* C16H13NO2S [Cc]: r²SCAN+rVV10 number of 2p electrons per nitrogen atom in filled states 3.5, centroid of the occupied N 2p PDOS (E_VBM = 0) -3.91 eV, number of 3p electrons per sulfur atom in filled states 3.8, centroid of the occupied S 3p PDOS (E_VBM = 0) -3.22 eV
* Tl4CaMn3F12 [Im-3m]: r²SCAN+U number of 6s electrons per thallium atom in filled states 1.9, centroid of the occupied Tl 6s PDOS (E_VBM = 0) -3.58 eV, number of 6p electrons per thallium atom in filled states 0.4, centroid of the occupied Tl 6p PDOS (E_VBM = 0) -4.42 eV, number of 3d electrons per manganese atom in filled states 5.1, centroid of the occupied Mn 3d PDOS (E_VBM = 0) -1.69 eV
* NpCs2Br5Cl [I4mm]: r²SCAN+U number of 5p electrons per cesium atom in filled states 6.0, centroid of the occupied Cs 5p PDOS (E_VBM = 0) -6.62 eV, number of 6d electrons per neptunium atom in filled states 2.3, number of 5f electrons per neptunium atom in filled states 3.8, centroid of the occupied Np 5f PDOS (E_VBM = 0) -0.74 eV, number of 4p electrons per bromine atom in filled states 5.4
* Cu2Ca3SrO6 [Cm]: r²SCAN+U number of 3d electrons per copper atom in filled states 9.3, centroid of the occupied Cu 3d PDOS (E_VBM = 0) -4.09 eV, number of 2p electrons per oxygen atom in filled states 5.3, centroid of the occupied O 2p PDOS (E_VBM = 0) -2.39 eV